1. PbCl₂(001) [Pnma] grown on Te₂O₅(100) [P2₁]: r2SCAN+rVV10 ideal work of separation 0.645 J/m², minimum atom–atom distance between film and substrate 2.27 angstrom, interface dipole barrier -2.08 eV
2. F-43m CdTe(100) on P4/nmm ThOS(001): r2SCAN+rVV10 ideal work of separation 0.326 J/m², minimum atom–atom distance between film and substrate 2.77 angstrom, interface dipole barrier 0.127 eV
3. Fm-3m PbSe(100) on P63cm YInO3(10-10): r2SCAN+rVV10 ideal work of separation 1.22 J/m², minimum atom–atom distance between film and substrate 2.34 angstrom, interface dipole barrier 0.839 eV
4. SiSe₂(010) [Ibam] grown on MoTe₂(0001) [P6₃/mmc], lattice match 2: r2SCAN+rVV10 ideal work of separation 0.224 J/m², minimum atom–atom distance between film and substrate 3.75 angstrom, interface dipole barrier -0.0918 eV
5. Ta-terminated TaN(101̄2) (tungsten carbide type) covered by Fe(110): r2SCAN+rVV10 ideal work of separation 3.88 J/m², W_adh (upper limit 2 × metal surface energy) 3.88 J/m², angle of contact 68.6 °, equilibrium interface separation d_eq 1.41 angstrom
6. Mo₂C(010) [Pbcn] grown on Ta₂O₅(110) [C2/c]: r2SCAN+rVV10 (remark: this method failed a lab check: work of separation) ideal work of separation 2.03 J/m²
7. Pm-3m SrZrO3(110) on R-3 BaSnF6(01-12): r2SCAN+rVV10 ideal work of separation 1.33 J/m², minimum atom–atom distance between film and substrate 1.94 angstrom, interface dipole barrier 0.269 eV
8. rhombohedral trifluoride-structured AlF₃(101̄0) covered by Rh(111): r2SCAN+rVV10 (remark: this method failed a lab check: a work of adhesion's change between two substrates) ideal work of separation 0.260 J/m², W_adh (upper limit 2 × metal surface energy) 0.257 J/m², angle of contact 155 °
9. Nb₃B₂(100) [P4/mbm] grown on YSi₂(103) [I4₁/amd], lattice match 2: r2SCAN+rVV10 ideal work of separation 3.34 J/m², minimum atom–atom distance between film and substrate 2.01 angstrom, contact potential difference V_CPD -0.868 eV
10. TiCoSb(110) [F4̄3m] grown on BaSnO₃(110) [Pm3̄m], lattice match 3: r2SCAN+rVV10 ideal work of separation 2.50 J/m², minimum atom–atom distance between film and substrate 1.79 angstrom, interface dipole barrier 0.0642 eV
11. Pnnm FeP2(010) on P63/mmc MoTe2(0001): r2SCAN+rVV10 ideal work of separation 0.335 J/m², minimum atom–atom distance between film and substrate 3.35 angstrom, interface dipole barrier 0.409 eV
12. Pd₄Se(100) [P4̄2₁c] grown on OsAl₂(110) [I4/mmm]: r2SCAN+rVV10 (remark: this method failed a lab check: work of separation) ideal work of separation 3.77 J/m²
13. HfTe₃(001) [P2₁/m] grown on PrSF(001) [P4/nmm]: r2SCAN+rVV10 (remark: this method failed a lab check: work of separation) ideal work of separation 0.396 J/m²
14. BaSi₂O₅(100) [Pnma] grown on WSe₂(0001) [P6₃/mmc]: r2SCAN+rVV10 ideal work of separation 0.267 J/m², minimum atom–atom distance between film and substrate 3.47 angstrom, interface dipole barrier -0.204 eV
15. C2/m Nb2Se(001) on I-42d MgGeAs2(110): r2SCAN+rVV10 (remark: this method failed a lab check: work of separation) ideal work of separation 1.05 J/m²
16. Sc₂C(011̄1) [P3̄m1] grown on AlP(110) [F4̄3m]: r2SCAN+rVV10 (remark: this method failed a lab check: work of separation) ideal work of separation 1.88 J/m²
17. SiGe(110) [F4̄3m] grown on ErAuSn(110) [F4̄3m]: r2SCAN+rVV10 ideal work of separation 2.05 J/m², minimum atom–atom distance between film and substrate 2.47 angstrom, interface dipole barrier 1.01 eV
18. MoGe₂(001) [Pnma] grown on SrS(100) [Fm3̄m]: r2SCAN+rVV10 (remark: this method failed a lab check: work of separation) ideal work of separation 0.760 J/m²
19. Fm-3m ThP(100) on P-43n Ag3PO4(100): r2SCAN+rVV10 (remark: this method failed a lab check: work of separation) ideal work of separation 2.31 J/m²
20. P2/c InNbO4(110) on P-4m2 InGaAs2(100) [zincblende (110)]: r2SCAN+rVV10 ideal work of separation 0.632 J/m², minimum atom–atom distance between film and substrate 1.90 angstrom, interface dipole barrier 0.162 eV
21. matlockite-structured LaOCl(001) covered by Ta(110): r2SCAN+rVV10 (remark: this method failed a lab check: a work of adhesion's change between two substrates) ideal work of separation 0.670 J/m², W_adh (upper limit 2 × metal surface energy) 0.673 J/m², angle of contact 140 °
22. NbGe₂(0001) [P6₂22] grown on Cu₂ZnSiTe₄(001) [I4̄2m]: r2SCAN+rVV10 (remark: this method failed a lab check: work of separation) ideal work of separation 1.18 J/m²
23. NbN(100) [Fm3̄m] grown on HfS₂(0001) [P3̄m1]: r2SCAN+rVV10 (remark: this method failed a lab check: work of separation) ideal work of separation 1.16 J/m²
24. Si₃Ge(110) [P4̄m2] [diamond structure (100)] grown on Ag₂ZnSnS₄(001) [I4̄2m]: r2SCAN+rVV10 ideal work of separation 1.73 J/m², minimum atom–atom distance between film and substrate 2.16 angstrom, interface dipole barrier 0.345 eV